Computed values

HLE17 predicts that the (10-10) surface of In2AlAs3 [P63mc] (3.6 Å film) has a calculated energy band gap of 1.89 eV.
DFT-HSE06 predicts that MgLi₂SiSe₂S₂ [C2, no. 5] has a calculated energy band gap of 3.86 eV.
DFT-PBEsol gives neutral Ti_Sb (next to 2 Pt and 8 Ti) in Ti₁₀PtSb₅ [I422, no. 97] (32-atom cell, from the pure elements) a defect formation enthalpy ΔH_f of 1.06 eV.
PBEsol+SOC gives the (001) surface of CoPt₂ [I4₁/amd, no. 141] (5.7 Å film) a WF of 5.30 eV.
DFT-HSE06 gives the (001) surface of TiMoSi4 [C2/m] (14.1 Å film) (remark: doubtful: it includes the strain energy of another functional's geometry) a surface energy σ of 1.39 J m⁻².
r²SCAN+D3(BJ)-ATM gives P_Se in a sheet of Ta₂BSe₂ (1 in 14) (remark: doubtful) a WF of 5.24 eV.
DFT-PBEsol gives neutral V_Hg in HgPbO₃ [R3̄, no. 148] (40-atom cell) a total spin magnetic moment of the cell of 2.074 μ_B and a highest spin moment of any atom of 0.133 μ_B.
DFT-HSE06 gives the (100) surface of Ti₃SnC [P4/mbm, no. 127] (8.9 Å film) a density of states within about 0.2 eV of the Fermi energy of 0.462 states/eV per atom.